DFT results

Within r²SCAN+SOC, monoclinic ZnCu2SiTe2Se2 in No. 5 (remark: The undoped crystal's own electrons and holes change the coefficient by 10 μV/K or more up to 10¹⁸ per cm³ at 600 K and up to 10¹⁹ at 900 K, and the second set's often at heavier doping and lower temperature too. Those values, of which some even have their sign reversed, hang on the gap, and on giving electrons and holes the same relaxation time. r2SCAN usually makes a gap too narrow. HSE06 gives these bands a gap of 1.24 eV) is found to have a Seebeck coefficient α (undoped, direction of maximum σ, T = 600 K) of -359 μV/K, a Seebeck coefficient α (undoped, direction of maximum σ, T = 900 K) of -243 μV/K, an intrinsic S at T = 600 K along the principal axis with the second-largest σ of -357 μV/K, an intrinsic S at T = 900 K along the principal axis with the second-largest σ of -254 μV/K, an undoped Seebeck coefficient along the third-best conducting direction at 600 K of -344 μV/K and an undoped Seebeck coefficient along the third-best conducting direction at 900 K of -208 μV/K.
Electrons in the conduction band of orthorhombic silicon monotelluride (SiTe) in No. 36 was studied in r²SCAN+SOC (remark: The undoped crystal's own electrons and holes change the coefficient by 10 μV/K or more up to 10¹⁸ per cm³ at 600 K and up to 10¹⁹ at 900 K, and the second set's often at heavier doping and lower temperature too. Those values hang on the gap, and on giving electrons and holes the same relaxation time. r2SCAN usually makes a gap too narrow. HSE06 gives these bands a gap of 0.91 eV), where its S at carrier concentration 1e+18 cm⁻³ and T = 600 K equals -479 μV/K, its S at carrier concentration 1e+19 cm⁻³ and T = 600 K equals -313 μV/K, its S at carrier concentration 1e+20 cm⁻³ and T = 600 K equals -134 μV/K and its S at carrier concentration 1e+21 cm⁻³ and T = 600 K equals -60 μV/K.
Within r²SCAN+rVV10, monoclinic Zn3TeSe2 in No. 9 is found to have a root-mean-square displacement of Zn along one axis at 0 K of 0.049 Å, a root-mean-square displacement of Te along one axis at 0 K of 0.038 Å and a root-mean-square displacement of Se along one axis at 0 K of 0.042 Å.
AgGa2AsSe2 in I-4m2 was studied in r²SCAN+SOC (remark: The undoped crystal's own electrons and holes change the coefficient by 10 μV/K or more up to 10¹⁹ per cm³ at 600 K and up to 10¹⁹ at 900 K, and the second set's often at heavier doping and lower temperature too. Those values, of which some even have their sign reversed, hang on the gap, and on giving electrons and holes the same relaxation time. r2SCAN usually makes a gap too narrow. HSE06 gives these bands a gap of 0.84 eV), where its intrinsic charge-carrier density (n_i, 300 K) equals 3.4e+15 per cm³, its intrinsic charge-carrier density (n_i, 600 K) equals 3.9e+17 per cm³ and its intrinsic charge-carrier density (n_i, 900 K) equals 2.7e+18 per cm³.
Within r²SCAN+rVV10, rhombohedral ordered SrTe0.25S0.75 in No. 166 is found to have a vibrational Helmholtz free energy at 50 K of 26 meV per atom, a vibrational Helmholtz free energy at 100 K of 22 meV per atom, a vibrational Helmholtz free energy at 200 K of 0.0 meV per atom, a vibrational Helmholtz free energy at 298 K of -32 meV per atom, a vibrational Helmholtz free energy at 600 K of -176 meV per atom and a vibrational Helmholtz free energy at 1000 K of -426 meV per atom.
Pr(SO4)(OH) in P21/c (at 300 K) was studied in r2SCAN, where its κ_lat (a axis) equals 2.8 W m⁻¹ K⁻¹, its κ_lat (b axis) equals 2.0 W m⁻¹ K⁻¹ and its κ_lat (c axis) equals 2.2 W m⁻¹ K⁻¹.
Electrons in the conduction band of monoclinic Pt2NiSe6 in No. 12 was studied in r²SCAN+SOC (remark: The undoped crystal's own electrons and holes change the coefficient by 10 μV/K or more up to 10²⁰ per cm³ at 300 K, up to 10²¹ at 600 K and up to 10²¹ at 900 K, and the second set's often at heavier doping and lower temperature too. Those values hang on the overlap, and on giving electrons and holes the same relaxation time. r2SCAN can close a real gap. HSE06 gives these bands a gap of 0.11 eV), where its peak thermoelectric power factor per relaxation time at 300 K equals 21 ×10¹⁰ W/(m K² s), its peak thermoelectric power factor per relaxation time at 600 K equals 39 ×10¹⁰ W/(m K² s) and its peak thermoelectric power factor per relaxation time at 900 K equals 40 ×10¹⁰ W/(m K² s).
Electrons in the conduction band of CsCl-type BeTi was studied in HSE06+SOC, where its S at carrier concentration 1e+18 cm⁻³ and T = 300 K equals 25 μV/K, its S at carrier concentration 1e+19 cm⁻³ and T = 300 K equals 25 μV/K, its S at carrier concentration 1e+20 cm⁻³ and T = 300 K equals 26 μV/K and its S at carrier concentration 1e+21 cm⁻³ and T = 300 K equals 29 μV/K.
Within r2SCAN, tetragonal magnesium germanium arsenide (MgGeAs2) in No. 122 is found to have a hole Fröhlich mass of 0.28 m_e and a Fröhlich effective mass for electrons of 0.11 m_e.
Within r2SCAN, Rh2(SO4)3 in R-3 is found to have a root-mean-square displacement of Rh along one axis at 298 K of 0.065 Å, a root-mean-square displacement of S along one axis at 298 K of 0.070 Å and a root-mean-square displacement of O along one axis at 298 K of 0.104 Å.
double perovskite PtZnLa2O6 was studied in r2SCAN, where its Fröhlich coupling constant α for holes equals 2.99, its polaron binding energy E_p (holes) equals 160 meV, its hole polaron effective mass equals 3.8 m_e and its effective longitudinal optical phonon frequency equals 51 meV.
Within r2SCAN, orthorhombic Sn2CuSr in No. 63 is found to have a λ_e-ph of 0.46, a partial λ of the lowest three phonon branches relative to λ_tot of 39 %, a T_c of 0.40 K, a T_c (anisotropic) of 0.55 K, a T_c^McMillan of 0.47 K and a critical temperature T_c estimated with the Allen–Dynes equation of 0.48 K.
Within r²SCAN+SOC, electrons in the conduction band of monoclinic Ta3SBr7 in No. 8 (remark: The undoped crystal's own electrons and holes change the coefficient by 10 μV/K or more up to 10¹⁹ per cm³ at 900 K, and the second set's often at heavier doping and lower temperature too. Those values hang on the gap, and on giving electrons and holes the same relaxation time. r2SCAN usually makes a gap too narrow. HSE06 gives these bands a gap of 1.58 eV) is found to have a S at carrier concentration 1e+18 cm⁻³ and T = 300 K of -672 μV/K, a S at carrier concentration 1e+19 cm⁻³ and T = 300 K of -474 μV/K, a S at carrier concentration 1e+20 cm⁻³ and T = 300 K of -281 μV/K and a S at carrier concentration 1e+21 cm⁻³ and T = 300 K of -111 μV/K.
rhombohedral Ni2BiYO6 in No. 146 was studied in r²SCAN+U, where its rms vibrational amplitude of yttrium in the c direction at 298 K equals 0.075 Å, its 298 K rms displacement ⟨u_⊥c²⟩^(1/2) of yttrium atoms equals 0.070 Å, its rms vibrational amplitude of bismuth in the c direction at 298 K equals 0.062 Å, its 298 K rms displacement ⟨u_⊥c²⟩^(1/2) of bismuth atoms equals 0.057 Å, its rms vibrational amplitude of nickel in the c direction at 298 K equals 0.072 Å and its 298 K rms displacement ⟨u_⊥c²⟩^(1/2) of nickel atoms equals 0.067 Å.
Within HSE06+SOC, valence-band holes in tetragonal Al4CON2 in No. 121 is found to have a S at carrier concentration 1e+18 cm⁻³ and T = 900 K of 737 μV/K, a S at carrier concentration 1e+19 cm⁻³ and T = 900 K of 539 μV/K, a S at carrier concentration 1e+20 cm⁻³ and T = 900 K of 342 μV/K and a S at carrier concentration 1e+21 cm⁻³ and T = 900 K of 159 μV/K.
tetragonal BiAl2Sb in No. 122 was studied in r²SCAN+rVV10, where its max. phonon frequency equals 337 cm-1, its arithmetic mean of the phonon frequencies equals 185 cm-1, its Debye temp. (from avg. phonon frequency) equals 355 K, its largest phonon band gap equals 129 cm-1, its zero-point vibrational energy equals 34.4 meV per atom and its specific heat at constant volume at 298 K equals 0.238 J/g·K.
Electrons in the conduction band of α-tin selenide in No. 62 was studied in HSE06+SOC, where its S at carrier concentration 1e+18 cm⁻³ and T = 600 K equals -490 μV/K, its S at carrier concentration 1e+19 cm⁻³ and T = 600 K equals -299 μV/K, its S at carrier concentration 1e+20 cm⁻³ and T = 600 K equals -166 μV/K and its S at carrier concentration 1e+21 cm⁻³ and T = 600 K equals -69 μV/K.
Valence-band holes in hexagonal Nb3SnS6 in No. 193 was studied in HSE06+SOC, where its S at carrier concentration 1e+18 cm⁻³ and T = 300 K equals 10 μV/K, its S at carrier concentration 1e+19 cm⁻³ and T = 300 K equals 10 μV/K, its S at carrier concentration 1e+20 cm⁻³ and T = 300 K equals 10 μV/K and its S at carrier concentration 1e+21 cm⁻³ and T = 300 K equals 8 μV/K.
Mg2HgSe3 in Cc (at 300 K) was studied in r²SCAN+rVV10, where its third- to second-order force ratio F_3/F_2 in percent at classical thermal displacements equals 25 and its Γ_4ph as a percentage of Γ_total for heat-carrying phonons equals 25.
Cu2MnGeTe2S2 in C2 was studied in r2SCAN, where its vibrational Helmholtz free energy at 50 K equals 29 meV per atom, its vibrational Helmholtz free energy at 100 K equals 25 meV per atom, its vibrational Helmholtz free energy at 200 K equals 3 meV per atom, its vibrational Helmholtz free energy at 298 K equals -30 meV per atom, its vibrational Helmholtz free energy at 600 K equals -172 meV per atom and its vibrational Helmholtz free energy at 1000 K equals -420 meV per atom.
Within r²SCAN+SOC, electrons in the conduction band of antifluorite rubidium selenide is found to have a S at carrier concentration 1e+18 cm⁻³ and T = 900 K of -496 μV/K, a S at carrier concentration 1e+19 cm⁻³ and T = 900 K of -301 μV/K and a S at carrier concentration 1e+20 cm⁻³ and T = 900 K of -127 μV/K.
Within r2SCAN, tetragonal Sc2S in No. 129 is found to have a cell volume per atom of 20.6 Å³/atom.
Within HSE06+SOC, valence-band holes in orthorhombic AlYSr2S5 in No. 36 is found to have a S at carrier concentration 1e+18 cm⁻³ and T = 900 K of 704 μV/K, a S at carrier concentration 1e+19 cm⁻³ and T = 900 K of 506 μV/K, a S at carrier concentration 1e+20 cm⁻³ and T = 900 K of 313 μV/K and a S at carrier concentration 1e+21 cm⁻³ and T = 900 K of 153 μV/K.
Within PBEsol+SOC, rhombohedral ZnPt3Ca2 in No. 166 is found to have a ρ(300 K) of 18.0 μΩ·cm.